Compound; System; Method; Remark; Result
wurtzite GaN with 33.3% Lu on the cation sublattice; (0001) layer biaxially strained by -2%, one Ga32Lu16N48 quasirandom cell, no configurational averaging; r2SCAN+rVV10; -; "effective coordination number (ECN) of Ga 4.0; average bond distance of Ga to its bonded neighbors 1.954 Å; effective coordination number (ECN) of Lu 4.0; average bond distance of Lu to its bonded neighbors 2.152 Å; effective coordination number (ECN) of N 3.7; average bond distance of N to its bonded neighbors 1.997 Å"
layered hexagonal (held flat) GaN with Dy on 16.7% of the cation sites; stress-free, one quasi-random Ga40Dy8N48 cell; r2SCAN+rVV10; -; "effective coordination number (ECN) of Ga 3.6; average bond distance of Ga to its bonded neighbors 1.961 Å; effective coordination number (ECN) of Dy 4.6; average bond distance of Dy to its bonded neighbors 2.245 Å; effective coordination number (ECN) of N 3.4; average bond distance of N to its bonded neighbors 1.985 Å"
zinc-blende-type Ga0.75Sc0.25N alloyed with Gd at a cation fraction of 4.17%; zero stress, one Ga34Sc12Gd2N48 special quasirandom structure (SQS); r2SCAN+rVV10; -; "effective coordination number (ECN) of Ga 4.0; average bond distance of Ga to its bonded neighbors 1.963 Å; effective coordination number (ECN) of Sc 4.0; average bond distance of Sc to its bonded neighbors 2.073 Å; effective coordination number (ECN) of Gd 4.0; average bond distance of Gd to its bonded neighbors 2.227 Å"
wurtzite GaN with 16.7% Zn and 16.7% Ge on the cation sublattice; zero stress, one Ga32Zn8Ge8N48 special quasirandom structure (SQS); r2SCAN+rVV10; -; "effective coordination number (ECN) of Ga 3.9; average bond distance of Ga to its bonded neighbors 1.940 Å; effective coordination number (ECN) of Zn 3.9; average bond distance of Zn to its bonded neighbors 2.012 Å; effective coordination number (ECN) of Ge 3.9; average bond distance of Ge to its bonded neighbors 1.875 Å"
planar-constrained hexagonal h-GaN with 4.17% of the cations replaced by Ca and 4.17% by Hf; zero stress, one Ga44Ca2Hf2N48 special quasirandom structure (SQS); r2SCAN+rVV10; -; "effective coordination number (ECN) of Ga 3.6; average bond distance of Ga to its bonded neighbors 1.952 Å; effective coordination number (ECN) of Ca 4.6; average bond distance of Ca to its bonded neighbors 2.249 Å; effective coordination number (ECN) of Hf 4.6; average bond distance of Hf to its bonded neighbors 2.089 Å"
wurtzite GaN with Y on 4.17% of the cation sites; stress-free, one quasi-random Ga46Y2N48 cell; r2SCAN+rVV10; -; "effective coordination number (ECN) of Ga 4.0; average bond distance of Ga to its bonded neighbors 1.948 Å; effective coordination number (ECN) of Y 4.0; average bond distance of Y to its bonded neighbors 2.190 Å; effective coordination number (ECN) of N 3.9; average bond distance of N to its bonded neighbors 1.952 Å"
wurtzite GaN with Be on 8.33% of the cation sites and O on 8.33% of the anion sites; stress-free, one quasi-random Ga44Be4N44O4 cell; r2SCAN+rVV10; -; "effective coordination number (ECN) of Ga 4.0; average bond distance of Ga to its bonded neighbors 1.937 Å; effective coordination number (ECN) of Be 3.4; average bond distance of Be to its bonded neighbors 1.756 Å; effective coordination number (ECN) of N 3.9; average bond distance of N to its bonded neighbors 1.916 Å"
rock salt Ga0.75Sc0.25N with compensating vacancies on 4.17% of the cation sites and compensating vacancies on 4.17% of the N sites; zero stress, one Ga34Sc12N46 special quasirandom structure (SQS); r2SCAN+rVV10; -; "effective coordination number (ECN) of Ga 5.1; average bond distance of Ga to its bonded neighbors 2.072 Å; effective coordination number (ECN) of Sc 5.8; average bond distance of Sc to its bonded neighbors 2.199 Å; effective coordination number (ECN) of N 5.2; average bond distance of N to its bonded neighbors 2.102 Å"
layered hexagonal (held flat) GaN with Si on 18.8% of the cation sites and compensating vacancies on 6.25% of the cation sites; stress-free, one quasi-random Ga36Si9N48 cell; r2SCAN+rVV10; -; "effective coordination number (ECN) of Ga 3.6; average bond distance of Ga to its bonded neighbors 1.927 Å; effective coordination number (ECN) of Si 3.8; average bond distance of Si to its bonded neighbors 1.765 Å; effective coordination number (ECN) of N 3.3; average bond distance of N to its bonded neighbors 1.879 Å"
tetragonal (P42/nmc) Hf0.5Zr0.5O2:Ga with Ga at a cation-site fraction of 6.25% and compensating V_O at an O-site fraction of 1.56%; εxx = εyy = -3% referred to the polar phase's (111) plane, this phase's own lowest-energy orientation, one SQS realization, Hf15Zr15Ga2O63; r2SCAN+rVV10; the tetragonal cell is distorted, and is tetragonal only on average; "effective coordination number (ECN) of Ga 4.1; average bond distance of Ga to its bonded neighbors 1.906 Å; effective coordination number (ECN) of Hf 6.3; average bond distance of Hf to its bonded neighbors 2.117 Å; effective coordination number (ECN) of Zr 6.3; average bond distance of Zr to its bonded neighbors 2.132 Å"
polar o-ZrO2 co-doped on the cation sublattice with Ga (6.25%) and Ta (6.25%); zero stress, one Zr28Ga2Ta2O64 special quasirandom structure (SQS); r2SCAN+rVV10; -; "effective coordination number (ECN) of Ga 5.5; average bond distance of Ga to its bonded neighbors 2.014 Å; effective coordination number (ECN) of Zr 6.6; average bond distance of Zr to its bonded neighbors 2.139 Å; effective coordination number (ECN) of Ta 6.4; average bond distance of Ta to its bonded neighbors 2.035 Å"
wurtzite GaN with 29.2% Sc on the cation sublattice; zero stress, one Ga34Sc14N48 special quasirandom structure (SQS); r2SCAN+rVV10; -; "effective coordination number (ECN) of Ga 4.0; average bond distance of Ga to its bonded neighbors 1.957 Å; effective coordination number (ECN) of Sc 4.0; average bond distance of Sc to its bonded neighbors 2.076 Å; effective coordination number (ECN) of N 3.9; average bond distance of N to its bonded neighbors 1.984 Å"